{"formula": "LaGa2", "sg": "Fd-3m, no. 227", "xc": "r2SCAN", "Poisson's ratio (Voigt–Reuss–Hill average)": 0.251, "aggregate compressional wave velocity V_P [km/s]": 4.229, "isotropic aggregate V_S [km/s]": 2.438, "Debye temperature from elastic constants [K]": 289.2}
{"formula": "ordered Ge0.875Si0.125", "sg": "P-43m, no. 215", "xc": "r2SCAN", "Poisson's ratio (Voigt–Reuss–Hill average)": 0.195, "empirically estimated Vickers hardness [GPa]": 8.741, "aggregate compressional wave velocity V_P [km/s]": 5.549, "isotropic aggregate V_S [km/s]": 3.416, "Debye temperature from elastic constants [K]": 397.8}
{"formula": "Lu3SnC", "sg": "Pm-3m, no. 221", "xc": "PBEsol", "Poisson's ratio (Voigt–Reuss–Hill average)": 0.192, "aggregate compressional wave velocity V_P [km/s]": 4.338, "isotropic aggregate V_S [km/s]": 2.678, "Debye temperature from elastic constants [K]": 320.6}
{"formula": "NaCl-type InAs", "xc": "r2SCAN", "Poisson's ratio (Voigt–Reuss–Hill average)": 0.302, "aggregate compressional wave velocity V_P [km/s]": 4.116, "isotropic aggregate V_S [km/s]": 2.192, "Debye temperature from elastic constants [K]": 256.6, "expt.": "InAs (F-43m): Poisson's ratio 0.3, longitudinal speed of sound 4.2 km/s, transverse speed of sound 2.35 km/s; InAs (sphalerite, F-43m): Debye temperature 249 K (0 K)"}
{"formula": "LiCaH3", "sg": "Pm-3m, no. 221", "xc": "PBEsol", "Poisson's ratio (Voigt–Reuss–Hill average)": 0.093, "aggregate compressional wave velocity V_P [km/s]": 8.338, "isotropic aggregate V_S [km/s]": 5.587, "Debye temperature from elastic constants [K]": 868.7}
{"formula": "L12 HfPt3", "sg": "Pm-3m", "xc": "PBEsol", "Poisson's ratio (Voigt–Reuss–Hill average)": 0.291, "aggregate compressional wave velocity V_P [km/s]": 4.612, "isotropic aggregate V_S [km/s]": 2.505, "Debye temperature from elastic constants [K]": 331.4}
{"formula": "Mg2Pd6B", "sg": "Fm-3m, no. 225", "xc": "r2SCAN", "Poisson's ratio (Voigt–Reuss–Hill average)": 0.340, "aggregate compressional wave velocity V_P [km/s]": 5.026, "isotropic aggregate V_S [km/s]": 2.475, "Debye temperature from elastic constants [K]": 338.6}
{"formula": "Cd3PbSe4", "sg": "Pm-3m, no. 221", "xc": "PBEsol", "Poisson's ratio (Voigt–Reuss–Hill average)": 0.309, "aggregate compressional wave velocity V_P [km/s]": 3.716, "isotropic aggregate V_S [km/s]": 1.953, "Debye temperature from elastic constants [K]": 225.9}
{"formula": "LiHfRhPb", "sg": "F-43m, no. 216", "xc": "optB88-vdW", "Poisson's ratio (Voigt–Reuss–Hill average)": 0.317, "aggregate compressional wave velocity V_P [km/s]": 3.923, "isotropic aggregate V_S [km/s]": 2.033, "Debye temperature from elastic constants [K]": 259.4}
{"formula": "V6SnSb", "sg": "Pm-3", "xc": "r2SCAN", "Poisson's ratio (Voigt–Reuss–Hill average)": 0.345, "aggregate compressional wave velocity V_P [km/s]": 5.893, "isotropic aggregate V_S [km/s]": 2.863, "Debye temperature from elastic constants [K]": 389.4}
{"formula": "Ba3GeO5", "sg": "P-43m, no. 215", "xc": "HSE06", "Poisson's ratio (Voigt–Reuss–Hill average)": 0.351, "aggregate compressional wave velocity V_P [km/s]": 4.506, "isotropic aggregate V_S [km/s]": 2.161, "Debye temperature from elastic constants [K]": 270.7}
{"formula": "RuIr3", "sg": "Pm-3m, no. 221", "xc": "r2SCAN", "Poisson's ratio (Voigt–Reuss–Hill average)": 0.228, "aggregate compressional wave velocity V_P [km/s]": 5.916, "isotropic aggregate V_S [km/s]": 3.513, "Debye temperature from elastic constants [K]": 479.4}